Formula; Method; Remark; Inverse interface capacitance with relaxed ions [m²/F]; Added equivalent oxide thickness with relaxed ions [Å]
trigonal Ca(OH)2 (0001) on a fcc Ni (111) substrate; r2SCAN+rVV10; "an idealized interface; this method failed its lab check"; -5.5; -1.9
Pnma SrHfO3(010) on Fm-3m Pd(100); r2SCAN+rVV10; "an idealized interface; this method failed its lab check"; -0.1; 0.0
rhombohedral LaAlO3 (01-12) on a face-centered cubic Rh (100) substrate; r2SCAN+rVV10; "an idealized interface; this method failed its lab check"; 1.6; 0.5
Fm-3m MgO(100) on Fm-3m Ni(111); r2SCAN+rVV10; "an idealized interface; this method failed its lab check"; -1.5; -0.5
orthorhombic perovskite YScO3 (001) on a cubic FeCo (110) substrate; r2SCAN+rVV10; "an idealized interface; this method failed its lab check"; -0.5; -0.2
SiO2 (001) [P4_12_12] on a body-centered cubic Mo (100) substrate; r2SCAN+rVV10; "an idealized interface; this method failed its lab check"; -2.1; -0.7
Fm-3m HfO2(110), distorted by relaxation, on P42/mnm MoO2(100); r2SCAN+rVV10; "it rests on a soft mode; an idealized interface; this method failed its lab check"; 1.7; 0.6
orthorhombic LaLuO3 (100) on a face-centered cubic Pd (100) substrate; r2SCAN+rVV10; "an idealized interface; this method failed its lab check"; 0.2; 0.1
tetragonal LaOCl (001) on a cubic VN (100) substrate; r2SCAN+rVV10; "an idealized interface; this method failed its lab check"; 1.3; 0.5
zircon-type HfSiO4 (101) on a body-centered cubic Ta (110) substrate; r2SCAN+rVV10; "an idealized interface; this method failed its lab check"; 0.0; 0.0
cubic BaZrO3 (100) (distorted by relaxation) on a face-centered cubic Pt (100) substrate; r2SCAN+rVV10; "it rests on a soft mode; an idealized interface; this method failed its lab check"; 0.9; 0.3
tetragonal MgF2 (100) on a single-layer WS2 substrate; r2SCAN+rVV10; "an idealized interface; this method failed its lab check"; 11.1; 3.8